DFT results

methylated amorphous SiO2 with 2.8 Si-CH3/nm² and 1.4 OH/nm² (model of SiOCH), tricarbonyl(trimethylenemethane)ruthenium adsorbed on a full inhibitor layer of butyl(dimethylamino)dimethylsilane (bound by SiMe2(nBu)(NMe2) + H* → SiC6H15* + C2H7N; 0.7 per nm²), 1.45 nm² cell
functional: transition-state theory on HSE06-D3(BJ)//r2SCAN+rVV10
remark: not checked against measurements; one patch of a glass that a learned potential made; the slab may have a lower form; with estimated vibrations
Arrhenius activation energy of molecular desorption (250 °C): 0.56 eV
log10 of the rate constant of molecular desorption in s⁻¹ (150 °C): 10.9
log10 of the rate constant of molecular desorption in s⁻¹ (250 °C): 12.2
log10 of the rate constant of molecular desorption in s⁻¹ (350 °C): 13.0

clean Ru(0001), HfCl4 adsorbed on a full inhibitor layer of butylamine (bound by BuNH2 → C4H10N* + ½ H2; 2.5 per nm²), less one molecule per cell,, 1.57 nm² cell
functional: transition-state theory on r2SCAN+rVV10
remark: not checked against measurements; with estimated vibrations
Arrhenius activation energy of molecular desorption (250 °C): 2.97 eV
log10 of the prefactor of molecular desorption in s⁻¹ (250 °C): 17.6
log10 of the rate constant of molecular desorption in s⁻¹ (150 °C): -17.8
log10 of the rate constant of molecular desorption in s⁻¹ (250 °C): -11.1
log10 of the rate constant of molecular desorption in s⁻¹ (350 °C): -6.5

amorphous Si3N4 with 4.3 NH2 and 4.3 NH per nm², H2 adsorbed on a full inhibitor layer of acetic acid (bound by AcOH + NH2* → C2H3O2* + NH3; 4.3 per nm²), 1.16 nm² cell
functional: transition-state theory on r2SCAN+rVV10
remark: this method missed its lab check on layers' densities and losses; one patch of a glass that a learned potential made; the slab has a lower form
Arrhenius activation energy of molecular desorption (250 °C): 0.00 eV
log10 of the prefactor of molecular desorption in s⁻¹ (250 °C): 12.6
log10 of the rate constant of molecular desorption in s⁻¹ (150 °C): 12.6
log10 of the rate constant of molecular desorption in s⁻¹ (250 °C): 12.6
log10 of the rate constant of molecular desorption in s⁻¹ (350 °C): 12.6
log10 of the rate constant of molecular desorption in s⁻¹ (450 °C): 12.6

bare W(110), tricarbonyl(cycloheptatriene)molybdenum adsorbed on a full inhibitor layer of trimethoxy(propyl)silane (bound by Si(nPr)(OMe)3 → SiC5H13O2* + CH2O* + ½ H2; 2.0 per nm²), 1.48 nm² cell
functional: transition-state theory on optB88-vdW//r2SCAN+rVV10
remark: not checked against measurements; with estimated vibrations
Arrhenius activation energy of molecular desorption (250 °C): 0.96 eV
log10 of the rate constant of molecular desorption in s⁻¹ (150 °C): 6.5
log10 of the rate constant of molecular desorption in s⁻¹ (250 °C): 8.7
log10 of the rate constant of molecular desorption in s⁻¹ (350 °C): 10.1

a-Al2O3 (7.2 OH/nm²), HfCl4 adsorbed on a full inhibitor layer of (dimethylamino)trimethylsilane (bound by SiMe3(NMe2) + H* → SiC3H9* + C2H7N; 2.7 per nm²), less one molecule per cell,, 1.11 nm² cell
functional: transition-state theory on r2SCAN+rVV10
remark: not checked against measurements; one patch of a glass that a learned potential made; the slab has a lower form; with estimated vibrations
Arrhenius activation energy of molecular desorption (250 °C): 1.83 eV
log10 of the prefactor of molecular desorption in s⁻¹ (250 °C): 18.4
log10 of the rate constant of molecular desorption in s⁻¹ (150 °C): -3.4
log10 of the rate constant of molecular desorption in s⁻¹ (250 °C): 0.8
log10 of the rate constant of molecular desorption in s⁻¹ (350 °C): 3.6